[r2SCAN meta-GGA] In1 N1 O1 Sr1 (space group Pca21, no. 29): lattice thermal conductivity along the a axis at 300 K from the Boltzmann transport equation with r2SCAN = 5.88 W m-1 K-1, κ_lat,b (300 K, BTE, r2SCAN) = 4.51 W m-1 K-1, lattice contribution to the c-axis thermal conductivity at 300 K from Boltzmann transport theory at the r2SCAN level = 8.93 W m-1 K-1, phonon mean free path at which the normalized cumulative κL reaches 0.5 (BTE with r2SCAN, T = 300 K) = 12.6 nm, r2SCAN-BTE orientationally averaged lattice thermal conductivity at 300 K in the isotopically pure limit = 6.48 W m-1 K-1, r2SCAN BTE 4ph share of heat-carrying phonon scattering at T = 300 K = 5.5 %
[r2SCAN meta-GGA] Sn(OH)Cl (space group C2/m): clamped-ion permittivity ε∞ computed with the r2SCAN functional = 4.44
[Meep, on r²SCAN] DyCo12B6 (space group R-3m): polarization extinction ratio (PER) of the wire grid at 193 nm = 22.5 dB, transmittance of the wire-grid polariser at a wavelength of 193 nm = 30 %
[r2SCAN meta-GGA] Ag1 Nd3 S7 Si1 (space group P63, no. 173): volume per atom = 22.1 Å^3/atom
[r2SCAN meta-GGA] Sc2HCl2 (space group P-3m1): polarization-dependent reflectance difference (633 nm) = 29 points, imaginary part of the interband dielectric function averaged over 800–2500 nm = 7.0, mean absorption cross section per unit volume of a small sphere in water at wavelengths from 700 to 1350 nm = 9.3 μm² per μm³, mean absorption cross section per unit volume of a small sphere in water at wavelengths from 400 to 700 nm = 23.2 μm² per μm³
[r²SCAN+rVV10] C3 N6 Pr2 (space group C2/m, no. 12): volume per atom = 14.3 Å^3/atom
[Boltzmann equation in r²SCAN] O4 Sn1 Zr1 (space group P2/c, no. 13), temperature: 300: lattice thermal conductivity (κxx + κyy + κzz)/3 at 300 K in r2SCAN = 12.41 W m-1 K-1, smallest eigenvalue of the κL tensor at 300 K (r2SCAN-BTE) = 10.02 W m-1 K-1, highest-to-lowest directional ratio of lattice thermal conductivity κl at 300 K obtained by solving the BTE with r2SCAN force constants = 1.41, mean fractional phonon linewidth at T = 300 K from r²SCAN Boltzmann transport calculations = 1.35 %, relative coherence contribution to the lattice thermal conductivity at 300 K (BTE, r2SCAN) = 3.08 %
[r²SCAN0] calcium-ferrite-type CaGa2O4 (space group Pnma): magnetic moment per atom = 0.00 μ_B/atom